Computed values

PET-OMat-S (machine-learned potential) run on NbMoSe2Te2 (P3m1), V substituting for Mo, 1 in 4 (remark: doubtful: it includes the strain energy of another functional's geometry) finished: substitution energy E_sub = -0.17 eV